DFT results

a-SiO2 surface at a coverage of 4.1 OH/nm², band of the twist of CH2 bonded to two C (one mode per cell) at the reacting site after the step O-H* + Si(nPr)(OMe)3 → O-Si(nPr)(OMe)2* + MeOH, 1.5 nm² cell; r²SCAN+rVV10 (remark: not checked against measurements; one small patch, and a learned potential made the glass; the product may have lower forms); surface-normal component of the infrared intensity per cell 0.6 km/mol
otherwise hydrogen-saturated 2×1 silicon (001) surface, band of the twist of GeH2 bonded to two Si (mixed with the wag of GeH2 bonded to two Si; one mode per cell) at the reacting site before the step Cl* + H* → HCl(g) (with one atom from each of two neighbouring top atoms that aren't dimerised (SiH-Cl and GeH-H); each site atom also has an outer H), 2.4 nm² cell; GGA-PBEsol (remark: not checked against measurements); surface-normal component of the infrared intensity per cell 0.0 km/mol
β-Si3N4(0001) (NH2: 6.0 nm⁻², NH: 6.0 nm⁻²), band of the Si-C stretch of CH3 bonded to Si (mixed with the skeletal bend at Si bonded to C and three N; rock of CH3 bonded to Si; the lower in wavenumber of 2 such; one mode per cell) at the reacting site after the step N-H* + SiMe2(NMe2)2 → N-SiMe(NMe2)2* + CH4, 1.5 nm² cell; r²SCAN+rVV10 (remark: not checked against measurements; the product may have lower forms); surface-normal component of the infrared intensity per cell 4.5 km/mol
hydroxylated (-111) surface of monoclinic HfO2 with 2.3 terminal OH/nm² and 2.3 bridging OH/nm², band of the bend of OH bonded to two Hf (the higher in wavenumber of 2 such; 2 modes per cell) at the reacting site before the step O-H* + HfCl4 → O-HfCl3* + HCl, 1.3 nm² cell; GGA-PBEsol (remark: not checked against measurements); surface-normal component of the infrared intensity per cell 0.7 km/mol
F-covered amorphous Al2O3 (7.2 F nm⁻²), band of the Al-F stretch of F bonded to Al (the lower in wavenumber of 2 such; 2 modes per cell), 1.1 nm² cell; GGA-PBEsol (remark: not checked against measurements; one small patch, and a learned potential made the glass); surface-normal component of the infrared intensity per cell 40 km/mol
GaN(0001) with three OH and one H2O per four surface Ga atoms (one adsorbate on each), band of the O-H stretch of hydrogen-bonded OH2 bonded to Ga (the 4th highest in wavenumber of 5 such; 2 modes per cell), 1.0 nm² cell; rev-vdW-DF2 (remark: not checked against measurements; the slab has an unscreened polarization field); surface-normal component of the infrared intensity per cell 2.2 km/mol